## orthorhombic MoNbS2Se2 (space group No. 44), N incorporated on the S sublattice (next to 3 Nb), 1 in 8
SCAN+rVV10 results
density of states within about 0.4 eV of the Fermi energy: 0.270 states/eV per atom

## rhombohedral Ni3Rh2 (space group No. 166), (10-11) surface, 6.7 Å film
r²SCAN results
remark: doubtful
E_surf: 2.39 J/m²

## tetragonal BiCu2Sc2 (space group No. 127)
PBEsol results
frequency of the lowest Γ-point optical mode (negative values denote imaginary frequencies): 59.29 cm⁻¹

## BaSrAg4Sn2S4Se4 (space group P2)
r²SCAN results
formation enthalpy: -0.87 eV atom⁻¹

## PtAcI, neutral Pt vacancy in a sheet, 24-atom cell
HSE06 results
ionization potential (IP): 4.44 eV

## tetragonal CrHfN (space group No. 129), Ni incorporated on the Cr sublattice, 1 in 8
r²SCAN results
remark: doubtful: the cells may be in different spin or electronic states, so their differences needn't come from the stated change
a-axis length: 3.139 Å
unit-cell parameter c: 7.441 Å
relative change in mean atomic volume: 3.350 %

## tetragonal RhCrTi2 (space group No. 123), (110) surface, 4.2 Å film
LDA results
workfunction: 4.31 eV

## orthorhombic MgCa2AsSb (space group No. 36)
PBEsol results
formation enthalpy: -0.98 eV atom⁻¹

## orthorhombic zinc tellurite (ZnTeO3) (space group No. 62)
HSE06 results
bulk modulus B0: 68 GPa

## trigonal Pb3Se2Te (space group No. 164), (11-20) surface, 8.8 Å film
r2SCAN+rVV10 results
conduction band minimum below the vacuum level: 3.61 eV

## tetragonal In4RhIr3 (space group No. 139)
HSEsol results
density of states within about 0.4 eV of the Fermi energy: 0.360 states/eV per atom

## tetragonal BiSc3Te2 (space group No. 139), (100) surface, 8.3 Å film
HSE06 results
remark: doubtful: it includes the strain energy of another functional's geometry
E_surf: 0.75 J/m²

## rhombohedral Al3CuNb2 (space group No. 166), Pb incorporated on the Al sublattice, 1 in 12
r2SCAN+SOC results
remark: doubtful
substitutional energy: 2.72 eV

## Rh5AgIn4 (space group P4/mmm), (101) surface, 9.4 Å film
r2SCAN+rVV10 results
density of states within about 0.2 eV of the Fermi energy: 0.559 states/eV per atom

## tetragonal PtRhScMg (space group No. 111)
MS-B86bl results
density of states within about 0.4 eV of the Fermi energy: 0.353 states/eV per atom

## trigonal ordered Ta0.5Nb0.5N (space group No. 150), F incorporated on the N sublattice (next to 2 Nb and 3 Ta), 1 in 18
HSE06 results
density of states within about 0.4 eV of the Fermi energy: 0.190 states/eV per atom

## trigonal ordered Zr0.5Ti0.5SnSe4 (space group No. 156), Pb incorporated on the Sn sublattice (site 2 of 2), 1 in 6
r2SCAN+D3(BJ) results
a-axis length: 3.765 Å
unit-cell parameter c: 24.62 Å
average distance from the impurity site to the 6 nearest atoms: 2.776 Å
relative change in mean atomic volume: 0.499 %

## tetragonal Al5MoNbTi (space group No. 123)
r²SCAN results
density of states within about 0.4 eV of the Fermi energy: 0.556 states/eV per atom

## IrSnSe (space group P21/c), Sb substituting for Sn, 1 in 12
HSE06 results
calculated max. energy gap near EF: 0.645 eV
calculated E_LUMO − E_HOMO: 0.000 eV

## tetragonal ordered CaGe0.5Si0.5N2 (space group No. 82)
r²SCAN results
a-axis length: 5.340 Å
unit-cell parameter c: 7.060 Å

## orthorhombic AlZnLa (space group No. 44), neutral La vacancy (site 1 of 2), 24-atom cell, from the pure elements
PBEsol results
defect formation energy: 2.65 eV

## monoclinic BiLaO4 (space group No. 15), (001) surface, 4.1 Å film
r²SCAN results
E_surf: 0.71 J/m²

## YPt5Al2 (space group I4/mmm), (100) surface, 10.2 Å film
HISS results
workfunction: 4.61 eV

## hexagonal AlCu3Ti2 (space group No. 194)
SOGGA results
density of states within about 0.4 eV of the Fermi energy: 0.907 states/eV per atom
spin polarization near EF: 20.28 %
maximum local spin moment: 0.889 μB

## Cs2Li3At5 (space group C2/m), (010) surface, 7.2 Å film
r²SCAN results
ionization potential (IP): 5.26 eV

## CsBeF3 (space group P212121), (001) surface, 19.4 Å film
HISS results
remark: doubtful: it includes the strain energy of another functional's geometry
E_surf: 0.11 J/m²

## tetragonal NiMn5S8 (space group No. 119)
HSE06 results
maximum local spin moment: 4.038 μB

## ScPt2Zn (space group I4/mmm), neutral Zn-on-Sc antisite, 32-atom cell, from the pure elements
r²SCAN results
defect formation energy: 1.84 eV

## rhombohedral BiCsSTe (space group No. 160), (11-20) surface, 8.7 Å film
HSE06 results
E_surf: 0.13 J/m²

## hexagonal Sn3Pt2RhLa3 (space group No. 189), (10-10) surface, 19.7 Å film
MS-PBEl results
remark: doubtful: it includes the strain energy of another functional's geometry
E_surf: 1.12 J/m²

## orthorhombic sodium bifluoride (NaHF2) (space group No. 58), (001) surface, 10.3 Å film
BLYP results
remark: doubtful: it includes the strain energy of another functional's geometry
E_surf: 0.25 J/m²

## monoclinic AgPdF4 (space group No. 14), (001) surface, 8.4 Å film
HSE06 results
remark: doubtful: it includes the strain energy of another functional's geometry
E_surf: 0.24 J/m²